Hf5ScN5 (P-1), neutral Hf vacancy (V_{Hf}) (site 3 of 3), 33-atom simulation cell, with respect to the elemental phases by r²SCAN+SOC (remark: doubtful: it includes the strain energy of another functional's geometry) → E_f 2.96 eV
GaZn2LaGe (P4/nmm), neutral Ge vacancy (V_{Ge}), 40-atom simulation cell, with respect to the elemental phases by DFT-PBEsol → E_f 1.50 eV